Calculations on Ta2Te2Se (C2/m) with DFT-HSE06 yield a computed band gap with spin-orbit coupling of 0.00 eV.

With r2SCAN+rVV10, we obtain for monoclinic Rb2Li2CeS4 (C2/m) a formation energy of -1.74 eV per atom.